DFT results

Rb2TcH9 [P-62m]
functional: r2SCAN meta-GGA
elastic constant C11: 26.9 GPa
elastic constant C12: 14.1 GPa
elastic constant C13: 11.7 GPa
elastic constant C33: 24.7 GPa
elastic constant C44: 8.0 GPa

lanthanum osmium carbide La₇Os₄C₉ [C2/m, #12]
functional: r2SCAN meta-GGA
elastic constant C44: 34.0 GPa
elastic constant C55: 61.7 GPa
elastic constant C66: 26.4 GPa
elastic constant C15: 5.7 GPa
elastic constant C25: 4.6 GPa
elastic constant C35: -36.3 GPa